Calculated properties

- Mg2ZnO3 (Immm): GGA-PBEsol (remark: doubtful: it includes the strain energy of another functional's geometry) enthalpy of formation -2.3 eV/atom
- In2GaAlAs4 (Cm): r2SCAN meta-GGA (remark: doubtful: it includes the strain energy of another functional's geometry) enthalpy of formation -0.5 eV/atom
- Al5GaAs6 (P31m): GGA-PBE enthalpy of formation -0.5 eV/atom
- NiSi (Pmmn): PW91 (remark: doubtful: it includes the strain energy of another functional's geometry) enthalpy of formation -0.4 eV/atom; vs experiment: NiSi (Pnma): formation enthalpy = -20.5 kcal/mol (298 K, listed as formation energy)